Simulation summary

compound; space group; method; result
CaLaAl3O7; Cmm2; r2SCAN + SOC; "spin splitting of the valence band 0.00 meV; conduction-band spin splitting 0.00 meV"
Ag2SbAsSe4; Imma; r2SCAN meta-GGA; "mean Bader atomic volume of silver 19.4 Å^3; mean Bader atomic volume of antimony 21.6 Å^3; mean Bader atomic volume of arsenic 18.6 Å^3; mean Bader atomic volume of selenium 25.5 Å^3"
HfNiRhZn; F-43m; r2SCAN meta-GGA; ΔEf -0.60 eV per atom
Sr5In9; R-3m; r2SCAN meta-GGA; "mean Bader atomic volume of strontium 22.6 Å^3; mean Bader atomic volume of indium 34.5 Å^3"